Calculations on Al on Zn's site next to Li on Zn's site in zinc-blende ZnSe in F-43m (charge 0) with DFT (r2SCAN) (remark: such values missed their lab check, which had only other elements) yield an initial-state Zn 2p binding-energy shift from the perfect crystal (mean over 2 atoms 5.3 Å from the defect's centre) of -0.17 eV, an initial-state Zn 2p binding-energy shift from the perfect crystal (one atom 6.0 Å from the defect's centre, the lower in value of 2 sorts there) of -0.19 eV and an initial-state Zn 2p binding-energy shift from the perfect crystal (one atom 6.0 Å from the defect's centre, the higher in value of 2 sorts there) of 0.17 eV.